At the DFT-HSE06 level, Cl incorporated on the O site (Cl_O) in a-Si₃₃.₃₃O₆₆.₆₇ (⟨…⟩ over sites) (remark: this method failed its lab check; a learned potential made the glass; HSE06 spreads holes too much in silica; only 3 of 6 sites gave a value) shows an effective correlation energy U (charge 0) of -0.83 eV.

At the DFT-HSE06 level, Sn vacancy in amorphous ZnSnO3 (mean over sites) (remark: this method failed its lab check; a learned potential made the glass) shows an effective correlation energy U (charge -3) of -0.47 eV.

At the DFT-HSE06 level, Co incorporated on the Al site (Co_Al) in a-Hf₁₂.₅Al₂₅O₆₂.₅ (⟨…⟩ over sites) (remark: this method failed its lab check; a learned potential made the glass) shows an effective correlation energy U (charge 0) of 1.83 eV and an effective correlation energy U (charge -1) of 2.96 eV.

According to DFT-HSE06, S incorporated on the O site (S_O) in a-W₂₅O₇₅ (⟨…⟩ over sites) (remark: this method failed its lab check; a learned potential made the glass; only 2 of 6 sites gave a value) has an effective correlation energy U (charge 0) of 2.13 eV.